Simulation summary

formula, symmetry, system, method, result
wurtzite AlN, P63mc, "Mn on Al's site, charge 0, spin 2, about C3v symmetry, nucleus: Al with 4 N at 1.88 to 1.91 Å, 3.09 Å from the atom with the most spin, mean of 3 alike", HSE06 hybrid DFT, quadrupole coupling eQVzz/h of ²⁷Al -2.59 MHz; field-gradient asymmetry η 0.88; net spin on the atom (in its Voronoi cell) 0.007 electrons; net s spin on the atom (in its PAW sphere) 0.002 electrons; net p spin on the atom (in its PAW sphere) 0.004 electrons; net d spin on the atom (in its PAW sphere) 0.001 electrons
α-Al2O3, R-3c, "C on O's site next to Si on Al's site, charge +2, spin 1/2, about C1 symmetry, nucleus: Al with 6 O at 1.83 to 2.01 Å, 2.95 Å from the atom with the most spin", r2SCAN on HSE06 geometries, quadrupole coupling eQVzz/h of ²⁷Al 5.50 MHz; net spin on the atom (in its Voronoi cell) 0.006 electrons